MVS gives the (100) surface of Ta4In (space group C2/m) (20.3 Å film) a work function of 4.15 eV.

LDA gives the (010) surface of AgAuS2 (space group C2/m) (3.6 Å film) a work function of 5.92 eV.

HSE06 gives TiIn3 (100) (space group I4/mmm) (6.2 Å thick film) a work function of 4.11 eV.

PBEsol gives Au_Pd in a sheet of PdGeS3 (1-in-4 replacement) (remark: doubtful) a work function of 4.93 eV.

r²SCAN gives Pt2AuSn6 (10-10) (space group P-31m) (5.8 Å thick film) a work function of 4.26 eV.

When Cr2N (P-31m) is measured, the work function is 3.45 eV (film, ion-plasma coating, glow-discharge cleaned, contact potential difference). HSE06 gives β-dichromium nitride (10-10) (8.2 Å thick film) a work function of 4.34 eV.

LDA predicts that a nanosheet of Zr2TaTe6 (space group C2/m) (2-layer slab) has a work function of 4.84 eV.

PBEsol gives neutral V_H in a sheet of LuHCl (periodic cell with 24 atoms) (remark: doubtful) a work function of 3.69 eV.

HISS predicts that Zr8C3N2 (110) (space group C2/m) (16.7 Å thick film) has a work function of 3.11 eV.

LDA gives the (101) surface of NaPoSe2 (space group I41/amd) (10.7 Å film) a work function of 4.03 eV.

r²SCAN predicts that the (110) surface of La8AgCu2 (space group C2/m) (5.0 Å film) has a work function of 2.62 eV.

HSE06 predicts that a slab cut parallel to the (100) plane of CaRuP (thickness t ≈ 12 Å (ordered-cell indices), Sr substitution at the outermost Ca sites) has a work function of 2.75 eV.

PBEsol predicts that Pd5CuGa6 (010) (space group Cmmm) (6.5 Å thick film) has a work function of 4.77 eV.

r²SCAN gives GaSn2Sb (110) (space group I-42d) (6.7 Å thick film) (remark: doubtful) a work function of 4.52 eV.

r²SCAN gives Au2Zn2In (100) (space group P4/mbm) (3.9 Å thick film) (remark: doubtful) a work function of 4.33 eV.

r2SCAN+SOC gives HfTi4C2N3 (001) (space group C2/m) (9.7 Å thick film) a work function of 3.71 eV.

r²SCAN predicts that the (100) surface of LaIrSbO (space group P4/nmm) (8.4 Å film) has a work function of 3.55 eV.

PBEsol predicts that the (110) surface of HfTi2Se (space group Cmcm) (9.9 Å film) has a work function of 3.38 eV.

HISS predicts that Ag2Zn8Ga (001) (space group C2/m) (6.3 Å thick film) (remark: doubtful: the k-mesh, or the interpolation on it, may be too coarse) has a work function of 4.35 eV.

LDA gives a slab cut parallel to the (100) plane of ZrTiAg (~9 Å thick, outermost Ag replaced by Cu) a work function of 3.34 eV.

r2SCAN+SOC predicts that Ir3B2 (010) (space group Fdd2) (12.0 Å thick film) has a work function of 5.20 eV.

r²SCAN predicts that Rh2Co5Ni (11-20) (space group R3m) (6.4 Å thick film) has a work function of 4.44 eV.

r²SCAN predicts that a slab cut parallel to the (010) plane of VRh5 (~11 Å thick, outermost Rh replaced by Ir) has a work function of 5.13 eV.

TASK gives MgScNi (110) (space group P4/mmm) (6.7 Å thick film) a work function of 3.30 eV.

HSE06 predicts that GdCd3 (0001) (space group P6_3/mmc) (4.9 Å thick film) has a work function of 3.71 eV.

rev-vdW-DF2 gives Mg3Ni2In2 (10-11) (space group R-3m) (11.5 Å thick film) (remark: doubtful: the cells may differ in a second way, such as a distortion that only some of them made, so their differences needn't come from the stated change) a work function of 3.66 eV.

r²SCAN gives the (010) surface of SrLaGa2 (space group P21/m) (10.8 Å film) a work function of 2.95 eV.

HSE06 predicts that ZrTi2In5 (100) (space group I4/mmm) (6.4 Å thick film) has a work function of 4.18 eV.

HISS predicts that the (110) surface of LaYAgCu (space group P4mm) (7.5 Å film) has a work function of 3.07 eV.

r²SCAN predicts that the (001) surface of TiCuB (space group Cmcm) (4.5 Å film) has a work function of 4.18 eV.

PBEsol gives Cu2Al (001) (space group I4_1/amd) (5.6 Å thick film) a work function of 4.44 eV.

HISS+SOC gives Rh2In2Sn (10-10) (space group P-3m1) (7.7 Å thick film) a work function of 4.57 eV.